1. hydroxylated hexagonal La2O3(0001) surface at a coverage of 10.0 OH nm⁻², surface O atom (bonded to 3 La, and to Al of the adsorbate; 0.3 Å below the adsorbate-free surface's top heavy atom) beside the adsorbed product of the step O-H* + AlCl3 → O-AlCl2* + HCl, at a coverage of 0.83/nm²: r2SCAN ΔSCF on r2SCAN+rVV10 geometries (remark: its lab check passed, but had no case like this; one of several forms of this termination; the surface is metastable, as it has a lower form; the substrate's O line converged slowly; the product may have lower forms) initial-state component of the O 1s binding energy shift with respect to the substrate line 0.09 eV